First-principles data

SiO2 with the CAN topology at 338 K and 3 bar, 10% CF4 in N2, desorption at 0.02 bar; our DFT code (PBE-D4); uptake difference q_ads − q_des: 0.519 mmol/g
ATS-type GeO2 at 305 K and 8 bar, 10% CF4 in N2, emptied to 0.02 bar; VASP (rev-vdW-DF2); uptake difference q_ads − q_des: 0.399 mmol/g; proportion of the adsorbed gas released: 84.8 %